First-principles data

* tetragonal (P42/nmc) ZrO2:Lu with Lu at a cation-site fraction of 6.25% and compensating V_O at an O-site fraction of 1.56%, epitaxially strained to the (111) plane of the polar phase at -2% biaxial strain, in its own lowest-energy orientation, single Zr30Lu2O63 SQS: HSE06 on r2SCAN+rVV10 geometries (remark: not checked against measurements) highest occupied energy level vs. that of the ferroelectric Pca2_1 film, aligned on the anions -0.09 eV, CBM relative to the polar Pca21 film's CBM, anion-aligned 0.71 eV